crystal	space group	system	theory	Si-site substitutional solution enthalpy of Al [eV]	enthalpy of solution of Al substituting for Si at the solubility limit [eV]	Al_Si defect relaxation volume ΔV_rel [Å3]
Pt3GaSi4	P6_3/mmc	isolated Al solute atom	r2SCAN	-0.98	0.00	0.2